{"compound": "orthorhombic MoN", "space_group": "Pnma, orthorhombic", "system": "interstitial S, most stable configuration, S on the site of a displaced N atom, 6 Mo and 7 N neighboring S, host N left off lattice positions", "method": "r2SCAN", "S LVM energy (lowest of 3 modes, fixed host) [meV]": 50, "energy quantum of the second-highest of the three localised sulfur vibrations with the host held fixed [meV]": 54, "ħω_max of the three S modes (fixed host) [meV]": 56}